Simulation summary

SnNi3Sc2Ge (space group Pm); PBEsol; mean atomic volume: 15.5 Å^3/atom
NiGaF6 (space group R-3); PET-OMat-S (machine-learned potential); mean atomic volume: 12.0 Å^3/atom
GaIn2Sr4 (space group R-3m); r2SCAN+D4; mean atomic volume: 36.6 Å^3/atom
VNbB2 (space group I41md); PET-OMat-S (machine-learned potential); mean atomic volume: 10.4 Å^3/atom